* ZrWSe$_4$ (space group P312, no. 149): r2SCAN+rVV10 net spin moment 0.00 μ_B/atom
* Ca$_6$CoPd$_8$Si$_3$(110) surface (space group C2/m, no. 12), spin polarisation off: DFT (PBEsol) electron work function 3.43 eV
* Mn$_2$GeO$_4$ (space group I$\bar{4}$2d, no. 122): HSE06 hybrid DFT calculated band gap E$_g$ 3.21 eV
* CuNiGaS3 (space group C2221), double counting: fixed, bands: r2scan, kelvin: 600: r2SCAN+DMFT at 600 K with a fixed double counting magnetic-ion character at the poorer band edge in DMFT, set to 0 if gapless or if a wide band determines the gap 0.00 %
* LiYFe$_2$Te$_4$ (space group P2/m, no. 10): r2SCAN meta-GGA maximum atomic magnetic moment μ$_{max}$ 3.44 Bohr magnetons, J$_s$ 0.00 T, energy of the lowest non-ferromagnetic order relative to the ferromagnetic state -35.3 meV per magnetic atom
* NaTaWN4 (space group P4/nmm): r2SCAN meta-GGA calculated band gap E$_g$ 0.00 eV
* Co$_2$ZrNbF$_{12}$ (space group R$\bar{3}$, no. 148): r2SCAN+U+rVV10 shear modulus of elasticity 22 GPa, E 51 GPa
* Li$_{27}$Mg$_6$Mn$_5$N$_{22}$ (space group P1, no. 1): r2SCANh calculated density 2.57 g/cm3, decomposition energy ΔE$_d$ (compound minus competing phases) 46 meV/atom